Calculated properties

ordered Cd0.5Hg0.5Sn0.5Si0.5Bi2 (I-4, No. 82)
functional: LDA
calculated bandgap: 0.00 eV

Hg3As2Cl2 (P-1, No. 2)
functional: GW (G₀W₀@HSE06)
calculated bandgap: 1.62 eV